Calculated properties

- Ag₂Cl₈CsIr in P1̄, #2: r2SCAN+rVV10 nearest-neighbour bond length d(Ir–Cl) 2.32 Å, nearest-neighbour bond length d(Ag–Cl) 2.49 Å, nearest-neighbour bond length d(Cs–Cl) 3.50 Å